When Cr substituting for Ga in GaN (orientation-averaged, defect charge +1, spin moment 2 μB, concentration 1·10²⁰ cm⁻³, neglecting scattering by free electrons and holes) is calculated with PBEsol (partly with r²SCAN force constants) + T-matrix and Boltzmann transport (remark: the same calculation in r2SCAN missed its lab check on dopants that give free carriers; the defect's scattering is probably a little low; leaves out scattering by the defect's spin or reorientation; the change in the bonds probably reaches beyond the atoms calculated; from a small supercell, whose images affect the defect strongly), the lattice contribution to the thermal conductivity at 200 K is 287 W/(m K), the lattice contribution to the thermal conductivity at 400 K is 129 W/(m K) and the lattice contribution to the thermal conductivity at 600 K is 83.6 W/(m K).